{"formula": "SnCa2GeSe4", "sg": "P2/m", "case": "Va_Se^{×} center (next to 3 Ca, 1 Ge and 2 Sn), 32-atom supercell, referenced to the pure elements", "xc": "DFT-PBEsol", "formation energy [eV]": 2.88}
{"formula": "Sn2In3AuS8", "sg": "R3m", "case": "neutral In vacancy, 28-atom cell, from the pure elements", "xc": "r²SCAN+D3(BJ)", "formation energy [eV]": 2.39}